Computed values

compound, case, functional, remark, result
SiCl2I* ⟶ SiCl2* + I* at the Si-terminated (011) facet of PtSi (lattice constants b < a < c), -, r²SCAN+rVV10//rev-vdW-DF2, the same calculation in rev-vdW-DF2 missed its lab check, activation barrier from the adsorbed reactant 0.20 eV
reaction Ru(CH2CHCHCH2)(PhEt)* → Ru(CH2CHCHCH2)* + PhEt* on Ru(10-11), PhEt: ethylbenzene, rev-vdW-DF2, "this method missed its lab check; the barrier may be too low, as DFT didn't follow the whole path; the barrier may be far too high, as the path may not begin at the reactant's lowest pose", activation barrier from the adsorbed reactant 0.45 eV; energy of the transition state relative to the gas-phase reactant -4.59 eV
cyclo[CH(SiH)CHCHCHCH]* → Cp(ads) + SiH* on the Si-terminated (10-12) surface of NbSi2, -, optB88-vdW//rev-vdW-DF2, the same calculation in rev-vdW-DF2 missed its lab check, activation barrier from the adsorbed reactant 0.43 eV
CH2C(C)CH2* → CH2CCH2* + C* on the Mo/N-terminated β-Mo2N(001) surface, -, rev-vdW-DF2, this method missed its lab check, activation barrier from the adsorbed reactant 1.94 eV